A (211) slab of tetragonal ZrMn4Si2 (space group P42/mnm, no. 136) was studied in DFT (r2SCAN), where its γ_surf equals 1.8 J/m².
Within DFT (r2SCAN), a (010) slab of monoclinic SrZn3O4 (space group Cm, no. 8) is found to have a γ_surf of 0.9 J/m².
Within DFT (r2SCAN), a (30-32) slab of hexagonal CaMgTl (space group P-62m, no. 189) is found to have a γ_surf of 0.8 J/m².
A (110) slab of cubic Ba4SiP4 (space group P-43n, no. 218) was studied in DFT (r2SCAN) (remark: perhaps lowered by a distortion), where its γ_surf equals 0.8 J/m².